A surface Al atom (bonded to 3 N, and to F of the adsorbate; 0.1 Å above the adsorbate-free surface's top heavy atom; one of 2 alike) beside reacted NF3 (split into N (on N) and 3 × F (on Al)) on clean AlN(10-10) surface (θ = 1.08 nm⁻²) was studied in PBEsol ΔSCF on r2SCAN+rVV10 geometries (remark: its lab check passed, but had no case like this; other products may be lower), where its ΔE<sub>B</sub>(Al 2p3/2) relative to the substrate line equals 0.60 eV.

A surface Al atom (bonded to 3 O, and to C of the adsorbate; 0.4 Å above the adsorbate-free surface's top heavy atom) beside intact adsorbed pyrrole on clean α-Al<sub>2</sub>O<sub>3</sub>(0001) (θ = 0.73 nm⁻²) was studied in HSE06 ΔSCF on r2SCAN+rVV10 geometries, where its ΔE<sub>B</sub>(Al 2p3/2) relative to the substrate line equals -0.32 eV.

Within r2SCAN ΔSCF on r2SCAN+rVV10 geometries, an Al atom (bonded to 6 O) of gaseous tris(acetylacetonato)aluminium (Al(acac)3) (single molecule in vacuum) (remark: its lab check passed, but lacked some of these elements) is found to have an Al 2p3/2 core-level shift with respect to Al bound to 3 Cl atoms in gaseous AlCl<sub>3</sub> of -3.48 eV, an initial-state Al 2p3/2 chemical shift referenced to Al bonded to 3 Cl atoms in the free AlCl<sub>3</sub> molecule of -3.33 eV and a final-state term of ΔBE(Al 2p3/2) vs. gas-phase AlCl<sub>3</sub> (reference Al bonded to 3 Cl) of -0.15 eV.

Within HSE06 ΔSCF on r2SCAN+rVV10 geometries, an Al atom (bonded to 4 N; one of 2 alike) of gaseous tris(dimethylamido)aluminium dimer ([Al(NMe2)3]2) (single molecule in vacuum) (remark: its lab check passed, but lacked some of these elements) is found to have an Al 2p3/2 core-level shift with respect to Al bound to 3 Cl atoms in gaseous AlCl<sub>3</sub> of -4.32 eV.